anti-CdI2-type Ag$_{2}$O, uniaxially strained by +2% along [11$\bar{2}$0], zero transverse strain by GGA-PBEsol -> calculated band-gap energy 0.00 eV [lab value: unstrained Ag2O (Pn-3m): band gap 1.2 eV (approximate value)]
Tl9Sb2AsS9 (P3m1) by RPBE -> electron effective mass 0.60 m₀